Computed values

Compound; System; Theory; Remark; Result
V_O–H complex near the a-HfO2/a-In3GaZn2O8 interface; 1.2 angstroms inside the In3GaZn2O8 (amorphous) from interface 1; HISS; "one site in one model; the passivant doesn't stay bonded at the defect; a nearby site is lower; a lower state of another sort isn't counted; includes a wider rearrangement of the stack; its depth differs with its charge; the same calculation in HSE06 missed its lab check"; defect level (+3/+2) above EV of a-In3GaZn2O8 1.53 eV
V_O–N complex near the a-Al2O3/a-In3GaZn2O8 interface; 6.7 angstroms inside the In3GaZn2O8 (amorphous) from interface 2; r²SCAN; "one site in one model; the glass itself may hold the carrier; includes a wider rearrangement of the stack; an unsure charge correction; the same calculation in HSE06 missed its lab check"; "defect level (+4/+2) above EV of a-In3GaZn2O8 0.66 eV; defect level (+4/+1) above EV of a-In3GaZn2O8 0.71 eV"